Simulation summary

PET-OMAD-S (machine-learned potential) gives Be in P6<sub>3</sub>/mmc, #194 an isotropic shear modulus μ (Hill approximation) of 133.7 GPa, a Young's modulus E in the Hill approximation of 292.1 GPa, a C11 of 280.3 GPa, a C12 of 39.36 GPa, a C13 of 32.02 GPa and a C33 of 308.2 GPa. When it is measured, the shear modulus is 138 GPa (polycrystal, 298 K), the Young's modulus is 300 GPa (hcp), the C11 is 292.3 GPa (hcp, single crystal, 298 K), the C12 is 26.7 GPa (hcp, single crystal), the C13 is 14 GPa (hcp, single crystal, 298 K) and the C33 is 342.2 GPa (hexagonal, single crystal, 75 K).
MACE-MPA-0 (machine-learned potential) gives CdZn3SeTe3 in P3m1 an isotropic shear modulus μ (Hill approximation) of 18.05 GPa, a Young's modulus E in the Hill approximation of 47.62 GPa, a C11 of 69.27 GPa, a C12 of 35.51 GPa, a C13 of 25.60 GPa and a C33 of 83.51 GPa.
PET-OMat-S (machine-learned potential) predicts that In2PAs in P-4m2 has an isotropic shear modulus μ (Hill approximation) of 28.59 GPa, a Young's modulus E in the Hill approximation of 72.63 GPa, a C11 of 97.44 GPa, a C12 of 21.06 GPa, a C13 of 39.93 GPa and a C33 of 77.42 GPa.
r2SCAN+rVV10 predicts that Ga<sub>2</sub>AlP<sub>2</sub>Sb in P3m1, #156 has an isotropic shear modulus μ (Hill approximation) of 45.31 GPa, a Young's modulus E in the Hill approximation of 113.3 GPa, a C11 of 143.7 GPa, a C12 of 43.87 GPa and a C13 of 36.40 GPa.